First-principles data

IrMgMn₂ in Ama2 was studied in DFT-PBE (remark: not the ground state), where its DOS near E_F (about ±0.2 eV) equals 0.983 states/eV per atom, its spin polarisation in the vicinity of the Fermi level equals -18.01 % and its highest spin moment of any atom equals 3.480 Bohr magnetons. Hf4ZrN5 in Immm was studied in DFT-PBE, where its DOS near E_F (about ±0.2 eV) equals 0.299 states/eV per atom. The (001) surface of ZrTi4N5 in Immm (7.6 Å film) was studied in DFT (r2SCAN), where its DOS near E_F (about ±0.2 eV) equals 0.517 states/eV per atom. Within DFT (r2SCAN), NbSi₄Ti in Amm2 is found to have a DOS near E_F (about ±0.2 eV) of 0.387 states/eV per atom. A (11-20) slab of hexagonal MoP (6.4 Å film) was studied in PW91, where its DOS near E_F (about ±0.2 eV) equals 0.757 states/eV per atom. Within DFT-PBEsol, a (110) slab of CoTi in Pm-3m (12.5 Å film) (remark: doubtful) is found to have a DOS near E_F (about ±0.2 eV) of 0.967 states/eV per atom, a spin polarisation in the vicinity of the Fermi level of 11.06 % and a highest spin moment of any atom of 0.463 Bohr magnetons. The (100) surface of LaAuAl3 in I4mm (6.6 Å film) was studied in DFT-PBEsol, where its DOS near E_F (about ±0.2 eV) equals 0.597 states/eV per atom. A (110) slab of Heusler Co₂MnSi (3.9 Å film) was studied in DFT-PBEsol, where its DOS near E_F (about ±0.2 eV) equals 0.916 states/eV per atom, its spin polarisation in the vicinity of the Fermi level equals 9.78 % and its highest spin moment of any atom equals 3.143 Bohr magnetons. CNNb₂ in P-3m1 was studied in DFT-PBE, where its DOS near E_F (about ±0.2 eV) equals 0.423 states/eV per atom and its ⟨v_F⟩ equals 4.570 10⁵ m/s. A (100) slab of gamma''-NbNi₃ (5.5 Å film) was studied in DFT-PBE, where its DOS near E_F (about ±0.2 eV) equals 1.210 states/eV per atom. When FeNi3 (Pm-3m) is measured, the ordered moment is 3 μB (for Fe, ordered alloy, approximate value, neutron scattering). Within DFT-PBE, L12 FeNi₃ in Pm-3m is found to have a DOS near E_F (about ±0.2 eV) of 0.766 states/eV per atom, a ⟨v_F⟩ of 3.165 10⁵ m/s, a spin polarisation in the vicinity of the Fermi level of -60.84 % and a highest spin moment of any atom of 2.899 Bohr magnetons. CHfNNb in R3m was studied in DFT (r2SCAN), where its DOS near E_F (about ±0.2 eV) equals 0.314 states/eV per atom and its ⟨v_F⟩ equals 6.917 10⁵ m/s.